| crystal | space group | case | theory | theoretical smallest direct gap [eV] |
|---|---|---|---|---|
| C4H6N6Se3 | #15 | - | HSE06+D3 | 2.165 |
| C22H18O2 | P-1 | at 0.5 GPa | DD-r²SCANH | 4.457 |
| C4H10N2O4 | Pccn | - | HSE06+D3(BJ) | 7.020 |
| Zn4Sn3SiP8 | #5 | (001) plane strained biaxially by +2.4% | DFT-PBEsol | 0.758 |